Computed values

TM predicts that Cs3TlIn2O6 (C2/m) has an energy of mixing from CsTlO2 and CsInO2 in the R-3m structure of 0.304 meV/atom.